Calculated properties

Q: What does r²SCAN give for La2Co2Si2C (C2/m)?
A: The ρλ along the worst axis is 45.4 ×10⁻¹⁶ Ω m².